First-principles data

At the r²SCAN+rVV10 level, Pnnm OsP2(101) on P4/nmm PrSF(001) shows a W_sep of 1.31 J m⁻², a shortest interatomic distance across the interface of 2.63 Å and an interface dipole barrier of 0.680 eV.
At the r²SCAN+rVV10 level, a film of tetragonal SnO2 (100) on orthorhombic KO (110) shows a W_sep of 0.718 J m⁻², a shortest interatomic distance across the interface of 2.69 Å and an interface dipole barrier of 3.06 eV.
According to r²SCAN+rVV10, a film of hexagonal K3Bi (0001) on trigonal Ge2As2Te5 (0001) has a W_sep of 0.413 J m⁻², a shortest interatomic distance across the interface of 3.38 Å and an interface dipole barrier of -2.05 eV.
At the r²SCAN+rVV10 level, a film of tetragonal BaZrN2 (001) on tetragonal Sr3Ti2O7 (001) shows a W_sep of 0.727 J m⁻², a shortest interatomic distance across the interface of 2.61 Å and an interface dipole barrier of 0.110 eV.
At the r²SCAN+rVV10 level, a film of rhombohedral Bi2Te3 (0001) on monoclinic As2S3 (010) shows a W_sep of 0.258 J m⁻², a shortest interatomic distance across the interface of 3.39 Å and an interface dipole barrier of -0.0998 eV.
At the r²SCAN+rVV10 level, a film of orthorhombic SiS2 (010) on cubic CsF (100) shows a W_sep of 0.141 J m⁻², a shortest interatomic distance across the interface of 3.52 Å and an interface dipole barrier of 0.0442 eV.
According to r²SCAN+rVV10, a film of tetragonal Bi2OS2 (001) on cubic Si (110), lattice match 4 has a W_sep of 1.21 J m⁻², a shortest interatomic distance across the interface of 2.12 Å and an interface dipole barrier of -0.750 eV.
At the r²SCAN+rVV10 level, a film of cubic AgBr (110) on monoclinic Ga2O3 (100) shows a W_sep of 0.453 J m⁻², a shortest interatomic distance across the interface of 2.49 Å and an interface dipole barrier of 0.904 eV.